Simulation summary

amorphous In-Zn oxide (In:Zn = 1:5), In atom (neighbours O at 2.13, 2.14, 2.15 and 2.20 Å; nearest metal Zn at 2.98 Å; 2.73 Å from the defect) with the most spin in its sphere at an O vacancy holding one H (charge 0; as H on metal; the missing O was bonded to 1 In and 3 Zn; nearest metals Zn at 1.9 Å, Zn at 2.2 Å, Zn at 2.2 Å, In at 2.7 Å and Zn at 3.1 Å) by LAK on r²SCAN geometries (remark: a learned potential made the glass; it may ionize in a larger cell; this form is never the stable one in HSE06) => spin-up minus spin-down s-electron count in the atomic PAW sphere 0.082 electrons, on-site p spin magnetisation within the PAW radius 0.067 electrons, d-orbital spin population in the atom's PAW sphere 0.007 electrons
α-cristobalite SiO2(101) with 4.9 single silanols per nm², band of the bend of OH bonded to Si (mixed with the bend of OH bonded to Ga; the lower in wavenumber of 2 such; 2 modes per cell) at the reacting site before the step Ga-O-H* + HfCl4 → Ga-O-HfCl3* + HCl (earlier: GaMe3 binds at O-H and loses Me as CH4, then H2O replaces the grafted group's Me with OH, releasing CH4 (twice)), 1.6 nm² cell by r²SCAN+rVV10 (remark: not checked against measurements) => integrated IR absorption intensity per cell, polarised along the surface normal 55 km/mol
a-HfO₂ with OH coverage of 6.7 nm⁻², C atom (bonded to 3 H and N; one of 8 alike) of intact adsorbed Mo(NMe2)4, coverage 0.84 per nm² by PBEsol ΔSCF on r²SCAN+rVV10 geometries (remark: not checked against measurements; one small patch, and a learned potential made the glass; a lower magnetic state wasn't used; at best metastable, as a reacted form is lower) => core-level C 1s binding-energy shift relative to C bonded to 3 H and N in gaseous Mo(NMe2)4 -0.63 eV
amorphous indium gallium zinc oxide with an atomic ratio of In:Ga:Zn = 1:3:6, Ga atom (with a share of the trapped electrons; neighbours O at 1.94, 1.94 and 2.08 Å; nearest metal Ga at 2.37 Å; 0.96 Å from the defect) at an O vacancy (charge 0; the missing O was bonded to 2 Ga and 1 Zn; nearest metals Ga at 1.0 Å, Ga at 2.0 Å, Zn at 2.4 Å, Zn at 3.1 Å and Zn at 3.6 Å) by r²SCAN ΔSCF (remark: not checked against measurements; a learned potential made the glass) => EB(Ga 2p) − ⟨EB(Ga 2p, defect-free film)⟩ 0.11 eV
Si(110):H, one H on each top Si atom, after substituting I for 2.4 H per nm², reaction H(surface) + 1/2 I2(g) → I(surface) + 1/2 H2(g), 1.25 nm² cell by RPBE//r²SCAN+rVV10 (remark: r2SCAN+rVV10 missed its lab check on metals) => ΔEr averaged over coverage from 0 to this value -0.54 eV
Al7BN8 (Cm), interstitial Fe, an ordered alloy by r2SCAN meta-GGA => Q_Bader(Fe), q = +3 1.09 e, Q_Bader(Fe), q = +2 1.05 e, Q_Bader(Fe), q = +1 0.75 e, Q_Bader(Fe), q = 0 0.68 e, Q_Bader(Fe), q = -2 0.53 e
pristine rutile SnO₂(110), reaction Sn* + iPrOH(g) → Sn(OiPr)* + H* (on O) at a top Sn atom (originally bonded to 5 O), 1.29 nm² cell by RPBE//r²SCAN+rVV10 (remark: not checked against measurements; a state may be metastable; sensitive to the slab's thickness) => ligand uptake energy (negative = exothermic) -0.72 eV
•As≡Ga3 dangling bond with an added H, near the interface of HfO₂ on GaAs(110), 1.1 Å into the GaAs from interface 2, the lower (110) face of GaAs against HfO2 by TASK (remark: one site in one model; a lower structure may be missing; a nearby site is lower; a lower state of another sort isn't counted; includes a wider rearrangement of the stack; its depth differs with its charge; the same calculation in HSE06 missed its lab check) => E(0/-2) − EV, with EV of GaAs 1.48 eV
bare Ir(111), ordered monolayer of the thiol C11H22S (R-SH → RS* + ½ H2, R = undec-10-enyl) by BEEF-vdW on rev-vdW-DF2 geometries (remark: this kind of calculation missed its lab check) => energetically most favorable coverage on a per-molecule basis (out of 3.93, 4.49 and 5.24) 3.93 molecules/nm²
zinc diffusion along the (112̄2)[11̄00] symmetric tilt grain boundary in hexagonal close-packed ruthenium by DFT (PBEsol) (remark: the same calculation in r2SCAN missed its lab check) => Zn–V pair migration energy along [11̄00] (Ru sites) 1.97 eV, Zn–V pair migration energy along [112̄3̄] (Ru sites) 1.45 eV
clean Al(111), surface Al atom (bonded to 9 Al, and to Cl of the adsorbate; 0.2 Å above the adsorbate-free surface's top heavy atom) beside the adsorbed product of the step AlCl3 → AlCl2* + Cl*, coverage 0.91 per nm² by r²SCAN ΔSCF on r²SCAN+rVV10 geometries (remark: its lab check passed, but had no case like this; the product may have lower forms) => Al 2p3/2 core-level binding energy relative to EF (calibrated against one experimental peak) 73.06 eV, ΔBE(Al 2p3/2) vs. the substrate peak 0.41 eV, Al 2p3/2 XPS shift due to initial-state effects, measured from the substrate's own peak 0.46 eV, final-state contribution to the Al 2p3/2 core-level shift relative to the substrate peak -0.05 eV
hydroxylated hexagonal La₂O₃(0001) at a coverage of 10.0 OH per nm², band of the antisymmetric La-O stretch of O bonded to Hf and three La (mixed with the Hf-O stretch of OH bonded to Hf and two La; skeletal bend at La bonded to eight O; one mode per cell) at the reacting site after the step O-H* + HfCl4 → O-HfCl3* + HCl, 1.2 nm² cell by DFT (PBEsol) (remark: such values missed their lab check in r2SCAN+rVV10; one of several forms of this termination; the product may have lower forms) => harmonic vibrational frequency 409 cm⁻¹
wurtzite Zn₀.₆₇Mg₀.₃₃O doped with 8.33% Ca on the cation sites, stress-free, one quasi-random Zn28Mg16Ca4O48 cell, lowest unconstrained path found for polarization reversal in 48 formula units by r2SCAN meta-GGA (remark: not checked against measurements; its saddle is one of uniform reversal) => switching barrier Eb 46.6 meV per formula unit
gas-phase reaction SiCl₄ + PH₃ → PH₂SiCl₃ + HCl by PW6B95-D3(BJ)//ωB97X-D3(BJ) (remark: the same calculation in ωB97M-V missed its lab check on activation energies) => enthalpy of the singlet transition state relative to the separated reactants at 298 K 168.5 kJ mol⁻¹
amorphous Ga-Zn-O with Ga:Zn = 1:5, Zn atom (bonded to 4 O; 3.46 Å from the defect) at an O vacancy (charge +2; the missing O was bonded to 1 Ga and 3 Zn; nearest metals Zn at 2.3 Å, Zn at 2.4 Å, Zn at 2.5 Å, Ga at 3.1 Å and Zn at 3.4 Å) by r2SCAN meta-GGA (remark: not checked against measurements; a learned potential made the glass; includes a lasting rearrangement of the glass; without the cell's charged background, about 0.2 eV higher per unit of positive charge; with the core hole its sign may differ) => initial-state Zn 1s core-level binding energy shift relative to the Zn average in the defect-free film 0.16 eV, initial-state contribution to the Zn 1s binding energy shift, referenced to the same atom with no defect present -0.12 eV
baddeleyite (zirconium dioxide), N_O–Fᵢ, charge -1, spin 1/2, on the O site with 3 Zr at a mean 2.09 Å, about C1 symmetry, nucleus: O with 4 Zr at 2.13 to 2.33 Å, 2.67 Å from the atom with the most spin by DD-PBE0 on HSE06 geometries (remark: this charge is never the stable one) => ¹⁷O isotropic hyperfine coupling constant -13.0 MHz, A_dip(¹⁷O) (A∥ = A_iso + 2A_dip) -3.91 MHz, nuclear quadrupole coupling constant of ¹⁷O -0.91 MHz, ∫(ρ↑ − ρ↓) dV over the atom's Voronoi cell 0.022 electrons
amorphous Ga-Zn-O with Ga:Zn = 1:2, Zn atom (bonded to 4 O at 1.96 to 2.01 Å), defect-free, quenched sample 3 by HSE06 on r²SCAN geometries (remark: such values missed their lab check; a learned potential made the glass; the sign means little, as η is near 1) => ⁶⁷Zn quadrupolar coupling constant C_Q -4.6 MHz
divanadium nitride (V₂N) (#162), Oᵢ center, another low site, O next to 6 V and 1 N, host N displaced off the lattice sites, 1.89 Å from the nearest ideal V site by PBEsol on rescaled r²SCAN geometries (remark: not checked against measurements) => energy relative to the most stable r2SCAN site (O with 6 V and 2 N neighbors) excluding zero-point energy -0.02 eV
layered hexagonal (held flat) AlN with Mg on 16.7% of the cation sites and Hf on 16.7% of the cation sites, clamped to the wurtzite phase's (0001) plane at 0% biaxial strain, one quasi-random Al32Mg8Hf8N48 cell by r²SCAN+rVV10 (remark: not checked against measurements) => unit-cell edge length a 3.236 angstrom, c lattice parameter 4.511 angstrom
wurtzite aluminum nitride, Sc_Al–V_N, charge -2, spin 1/2, about C1 symmetry, nucleus: Sc with 3 N at 2.13 to 2.18 Å, part of the defect and with the most spin by r²SCAN on HSE06 geometries (remark: not checked against measurements; the sign means little, as η is near 1) => scandium-45 quadrupole coupling constant (QCC) -9.96 MHz
HZO (HfZrO₄) (#65), Liᵢ center by DD-RSH-CAM (remark: the carriers may be the host's own; a lower state may be missing; this method missed its lab check on levels) => emission linewidth at 300 K for hole capture by the 0 charge state 0.72 eV
reaction 1/2 [Cu(iPr-amd)]2(g) + 1/2 Al(C2H5)3(g) → Cu(s) + 1/2 Al(iPr-amd)(C2H5)2(g) + 1/2 HiPr-amd(g) + 1/2 C2H4(g), HiPr-amd: N,N'-diisopropylacetamidine, iPr-amd: N,N'-diisopropylacetamidinate by ωB97M(2) with measured sublimation enthalpies (remark: the same calculation in ωB97M-V missed its lab check) => reaction enthalpy ΔH at T = 298 K -0.58 eV
breaking of the Al-P bond in a cluster model of AlP, Al(OH)₂(H₂O)-PH₂, on reaction with HCl in the aqueous phase, 3 further explicit waters, etchant at 1 mol/L, its parts already together, a path on which the metal first binds the new group by ωB97M-V/SMD//B3LYP-D4 (remark: this method missed its lab check; includes the metal's uptake of water; the metal may hold too few waters) => relative Gibbs energy of the pre-reactive complex (25 °C, separated reactants as zero) -27.2 kJ mol⁻¹, ΔG of TS1 for Al-Cl bond formation at 25 °C with respect to the separate reactants -7.6 kJ mol⁻¹, Gibbs energy change at 25 °C from the separated reactants to the first intermediate (bond uncleaved, metal bearing a new group other than water) -28.5 kJ mol⁻¹, relative Gibbs energy of TS2 (hydrogen transfer, 25 °C, separated reactants as zero) 16.3 kJ mol⁻¹, Gibbs energy of the 2nd intermediate with respect to the infinitely separated reactants at 25 °C (bond retained, new group other than water coordinated to the metal) -72.0 kJ mol⁻¹, ΔG(separated reactants → product complex) at 25 °C -101.1 kJ mol⁻¹
amorphous indium gallium zinc oxide with an atomic ratio of In:Ga:Zn = 1:4:1, O atom (bonded to 2 In, 1 Ga and 1 Zn; 2.81 Å from the defect) at interstitial H (charge +1; as a hydroxyl; nearest metals Ga at 2.4 Å, Zn at 2.5 Å, In at 2.6 Å, In at 2.8 Å and Zn at 3.4 Å) by r2SCAN meta-GGA (remark: not checked against measurements; a learned potential made the glass; without the cell's charged background, about 0.2 eV higher per unit of positive charge; with the core hole its sign may differ) => initial-state O 1s core-level binding energy shift relative to the O average in the defect-free film 0.32 eV, initial-state contribution to the O 1s binding energy shift, referenced to the same atom with no defect present 0.29 eV